HgC4N2H4Cl2 (space group C2/m)
functional: r²SCAN+rVV10
nearest neighbours (C–H): 1.08 Å
nearest neighbours (C–N): 1.33 Å
nearest neighbours (Hg–N): 2.41 Å
nearest neighbours (Hg–Cl): 2.68 Å

CePt4B (space group P6/mmm)
functional: r²SCAN
electrons per atom (filled shells, B 2p): 2.5
band centre from the Fermi level (filled shells, B 2p): -5.39 eV

La2Ni2ZnGa3 (space group Cmmm)
functional: r²SCAN
field gradient Vzz (La): 4.82 ×10²¹ V/m²
field gradient's asymmetry (La): 0.69
quadrupole coupling size (La): 24.0 MHz
highest NQR line (La): 4.89 MHz
field gradient Vzz (Ni): -3.55 ×10²¹ V/m²
field gradient's asymmetry (Ni): 0.23

Cs2NaVF6 (space group C2/m)
functional: r²SCAN+U
mean Bader charge (Cs): 0.92 e
mean Bader charge (Na): 0.90 e
mean Bader charge (V): 2.10 e
mean Bader charge (F): -0.81 e

Ti2MoPt (space group Fm-3m)
functional: r²SCAN
plasma frequency: 3.30 eV
rms Fermi velocity: 4.46 ×10⁵ m/s
resistivity times mean free path: 22.0 ×10⁻¹⁶ Ω m²

Fe6Si (space group R-3m)
functional: r²SCAN
field gradient Vzz (Si): -0.02 ×10²¹ V/m²

La3Th2UN6 (space group C2/m)
functional: r²SCAN
mean Bader charge (La): 1.44 e
mean Bader charge (Th): 2.11 e
mean Bader charge (U): 2.24 e
mean Bader charge (N): -1.80 e

BaNbF6 (space group R-3m)
functional: r²SCAN
field gradient Vzz (Ba): 10.7 ×10²¹ V/m²
field gradient's asymmetry (Ba): 0.00
quadrupole coupling size (Ba): 61.3 MHz
highest NQR line (Ba): 30.6 MHz
field gradient Vzz (Nb): -18.5 ×10²¹ V/m²
field gradient's asymmetry (Nb): 0.00

cubic Cs3Sb (space group Fm-3m)
functional: r²SCAN + SOC
valence spin splitting: 0.00 meV
valence spin splitting coefficient α: 0.00 eV Å
conduction spin splitting: 0.00 meV
conduction spin splitting coefficient α: 0.00 eV Å

MgS2O7 (space group P-1)
functional: r²SCAN
elastic constant (C44): 27.0 GPa
elastic constant (C55): 34.8 GPa
elastic constant (C66): 18.1 GPa
elastic constant (C14): -1.1 GPa
elastic constant (C15): 0.7 GPa
elastic constant (C16): -11.6 GPa

Co2PaOsO8 (space group Cmmm)
functional: r²SCAN+U
mean Bader basin volume (Co): 9.1 Å³
mean Bader basin volume (Pa): 15.7 Å³
mean Bader basin volume (Os): 9.6 Å³
mean Bader basin volume (O): 12.2 Å³

HgP2H4 (space group Cc)
functional: r²SCAN
mean Bader basin volume (Hg): 42.9 Å³
mean Bader basin volume (P): 20.2 Å³
mean Bader basin volume (H): 10.5 Å³